DFT results

crystal, symmetry, case, method, remark, result
Hf3RuZn2, -, "film with its surfaces parallel to the (110) planes, about 9 Å thick", HLE17, -, electronic density of states near the Fermi level (within about 0.2 eV) 0.733 states/eV per atom
Hf5Zn, P4/mmm, "(110) surface, 8.9 Å film", r2SCAN, -, electronic density of states near the Fermi level (within about 0.2 eV) 1.227 states/eV per atom
ZrMoGe (010) surface, Pnma, 3.5 Å film, r2SCAN+SOC, -, electronic density of states near the Fermi level (within about 0.2 eV) 0.539 states/eV per atom
AuAg3, C2/m, -, r2SCAN+D3(BJ), -, electronic density of states near the Fermi level (within about 0.2 eV) 0.231 states/eV per atom; average electron speed at the Fermi level 13.05 10⁵ m/s
Cr2ZrS4, -, "film with its surfaces parallel to the (001) planes, about 11 Å thick (on the ordered crystal's own axes), with Se for the outermost S", HSE06, -, electronic density of states near the Fermi level (within about 0.2 eV) 0.245 states/eV per atom; spin polarisation of the electronic states near the Fermi level 42.32 %; maximum atom-resolved spin moment 2.987 μB
PtAuCuIn, I-4m2, -, PBEsol, -, electronic density of states near the Fermi level (within about 0.2 eV) 0.280 states/eV per atom; average electron speed at the Fermi level 9.903 10⁵ m/s; Voigt–Reuss–Hill shear modulus 38.77 GPa; modulus of elasticity (Hill average) 108.2 GPa; elastic stiffness c11 201.0 GPa; elastic stiffness c12 168.0 GPa
YGa3Al2 (11-20) surface, P-3m1, 4.5 Å film, PBEsol, doubtful, electronic density of states near the Fermi level (within about 0.2 eV) 0.612 states/eV per atom
Cu5Al4, I4/mmm, -, r2SCAN+rVV10, -, electronic density of states near the Fermi level (within about 0.2 eV) 0.270 states/eV per atom
VMo6 (0001) surface, R-3m, 18.8 Å film, SCAN+rVV10, -, electronic density of states near the Fermi level (within about 0.2 eV) 0.558 states/eV per atom
Gd2AgZn, P4/mmm, "(110) surface, 7.6 Å film", PBEsol, -, electronic density of states near the Fermi level (within about 0.2 eV) 1.399 states/eV per atom; spin polarisation of the electronic states near the Fermi level -21.88 %; maximum atom-resolved spin moment 7.104 μB
Ta2W (10-10) surface, P-3m1, 7.9 Å film, HSE06, -, electronic density of states near the Fermi level (within about 0.2 eV) 0.935 states/eV per atom
CuInSn2, P4/mmm, -, r2SCAN, -, electronic density of states near the Fermi level (within about 0.2 eV) 0.415 states/eV per atom
K2AlF6, -, "(10-10) film, about 10 Å thick (on the ordered crystal's own axes), with Na for the outermost K", TM, -, electronic density of states near the Fermi level (within about 0.2 eV) 1.341 states/eV per atom
Ba2RhNi (11-20) surface, R3m, 4.2 Å film, HISS, -, electronic density of states near the Fermi level (within about 0.2 eV) 0.496 states/eV per atom; spin polarisation of the electronic states near the Fermi level -3.99 %; maximum atom-resolved spin moment 1.026 μB
η-AuSn4, Ccce, -, r2SCAN, -, electronic density of states near the Fermi level (within about 0.2 eV) 0.404 states/eV per atom
HfMo2N3 (10-10) surface, P6_322, 8.7 Å film, WC, -, electronic density of states near the Fermi level (within about 0.2 eV) 0.477 states/eV per atom
Ba2RhNi2, R-3m, "(11-20) surface, 6.3 Å film", HSE06, -, electronic density of states near the Fermi level (within about 0.2 eV) 0.785 states/eV per atom
Sc4RhInGa2 (11-20) surface, R-3m, 7.1 Å film, HSE06, -, electronic density of states near the Fermi level (within about 0.2 eV) 0.584 states/eV per atom
Sr2TaO4, I4/mmm, -, r2SCAN+D3(BJ)-ATM, -, electronic density of states near the Fermi level (within about 0.2 eV) 0.357 states/eV per atom
TaMoB, Cmcm, -, BEEF-vdW, -, electronic density of states near the Fermi level (within about 0.2 eV) 0.364 states/eV per atom
Ti2CuAl, P21/m, "(001) surface, 7.5 Å film", r2SCAN, -, electronic density of states near the Fermi level (within about 0.2 eV) 1.589 states/eV per atom
NiCu5 (10-10) surface, P-3m1, 8.7 Å film, r2SCAN, -, electronic density of states near the Fermi level (within about 0.2 eV) 0.480 states/eV per atom; spin polarisation of the electronic states near the Fermi level -30.73 %; maximum atom-resolved spin moment 0.572 μB
HfIn2, Cmmm, "(010) surface, 6.7 Å film", HSE06, doubtful, electronic density of states near the Fermi level (within about 0.2 eV) 0.420 states/eV per atom
TiTaSi, P4/nmm, -, HSE06, -, electronic density of states near the Fermi level (within about 0.2 eV) 0.406 states/eV per atom